Simulation summary

tetragonal LaVO4 (I4_1/amd, no. 141), substitutional zirconium on the vanadium site, 1 of 6 replaced; LDA; largest spin moment on one atom 0.143 μB
Mo1 Se1 Te1 (P-6m2, no. 187); rVV10; lattice constant a 3.474 Å; lattice constant c 13.68 Å
B3 Ga1 P3 Sb1 (R3m, no. 160); PBEsol (remark: doubtful: the k-mesh, or the interpolation on it, may be too coarse); shear modulus (Hill average) 90.02 GPa; Young's modulus (Hill average) 216.1 GPa; Poisson's ratio (Hill average) 0.201; Vickers hardness (empirical estimate) 13.59 GPa; longitudinal speed of sound in a polycrystal 7.407 km/s; transverse speed of sound in a polycrystal 4.534 km/s
Cd1 O6 Ti2 Zn1 (R3, no. 146); PBEsol; static dielectric constant 24.0
WGeSi (I4mm), (100) surface, 4.9 Å film; PBEsol; work function 4.86 eV
Hg1 Mg1 Se2 (P6_3mc, no. 186), substitutional bromine on the selenium site (next to 1 Hg and 3 Mg), 1 of 16 replaced; MACE-MPA-0 (machine-learned potential); substitution energy -0.29 eV
ferroelectric SnPS3, neutral sulfur-site vacancy (site 1 of 6), 40-atom supercell; HSE03; calculated widest gap near the Fermi level 2.552 eV; calculated gap between filled and empty levels 2.552 eV
Ge1 Mg2 O6 Ti1 (R3, no. 146); PBEsol; lattice constant a 5.018 Å; lattice constant c 13.78 Å
K8SnSi3O12 (Pm); PBEsol; density 3.293 g/cm³; mean distance to the nearest neighbour 2.060 Å; lattice constant a 5.192 Å; lattice constant b 9.872 Å; lattice constant c 6.963 Å; β of the conventional cell 90.18 °
Co1 Fe2 Ni1 (Pmmm, no. 47), (110) slab, 7.9 Å thick; LDA; net magnetic moment 1.50 μB/atom
Bi1 Sb3 Se1 Te5 (Cm, no. 8), neutral tellurium-site vacancy (site 4 of 5), 30-atom supercell, referenced to the pure elements; PBEsol+D3(BJ) (remark: doubtful: it includes the strain energy of another functional's geometry); formation energy 2.14 eV
ZrNbO4 (P-4m2), neutral O vacancy (next to 2 Zr), 24-atom cell; PBE (remark: doubtful); density of states within about 0.4 eV of the Fermi level 0.460 states/eV per atom
W3MoO12 (Cm), N substituting for O (site 6 of 7), 4.17% N; r2SCAN (remark: doubtful: the cells may differ in a second way, such as a distortion that only some of them made, so their differences needn't come from the stated change); lattice constant a 10.64 Å; lattice constant b 10.64 Å; mean distance from the doped site to its nearest neighbour 1.905 Å; change in volume per atom -1.758 %
HfO2, (101) film, about 9 Å thick, with Se for the outermost O; HSE06@PBE; ionization energy 6.34 eV
F1 H1 Na2 (P4/mmm, no. 123), (110) slab, 7.0 Å thick; SevenNet-l3i5+D3(BJ) (machine-learned potential); surface energy 0.41 J/m2
RuAl2 (I4/mmm), (100) surface, 15.6 Å film; PBE (remark: doubtful: it includes the strain energy of another functional's geometry); surface energy 2.44 J/m2
Se4 Ti1 Zr1 (P2/m, no. 10), neutral selenium self-interstitial, 24-atom supercell; PBE+D3(BJ); density of states within about 0.4 eV of the Fermi level 0.380 states/eV per atom
N4 Na1 Sc1 Zn4 (P2/m, no. 10); PET-OMAD-S (machine-learned potential); lowest optical phonon at the zone centre (negative if imaginary) -57.56 cm⁻¹
CdCl2 (R-3m), sheet, 2 layers; PBE+D3(BJ); ionization energy 7.98 eV
BeCdHgSe3 (P3m1), (11-20) surface, 4.1 Å film; HSE06; ionization energy 6.50 eV
1T-SnSe2, sheet, layer count 3; r2SCAN; electron affinity 5.31 eV; vs experiment: SnSe2 (P-3m1): electron affinity = 5.18 eV (n-type)
In1 N3 Sc2 (Immm, no. 71), substitutional carbon on the nitrogen site (site 1 of 2), 1 of 15 replaced; LDA; calculated widest gap near the Fermi level 0.866 eV; calculated gap between filled and empty levels 0.000 eV
Al2 Ga3 Sb5 (I-4m2, no. 119), (100) slab, 8.8 Å thick; PBE; electron affinity 4.08 eV
rutile-type RuO2; LDA; density of states within about 0.4 eV of the Fermi level 0.630 states/eV per atom